Computed values

Calculations on Pt at an Zr site in a-Cu₅₀Zr₅₀ (averaged over sites) with r²SCAN (remark: a learned potential made the glass) yield an on-site magnetic moment of Pt of 0 Bohr magnetons and a distance from Pt to its nearest neighbor of 2.68 Å.